[r2SCAN] V_O defect in the interface region of a-Al2O3 on a-InGaZnO4, 1.6 Å into the amorphous InGaZnO4 from interface 2, total charge +2, reaction: H in the O vacancy + H on a nearby anion → the vacancy + H2 (remark: one path at one site in one model; an end point may not be fully relaxed; the reactants have a lower arrangement; not checked against measurements): forward barrier height = 1.12 eV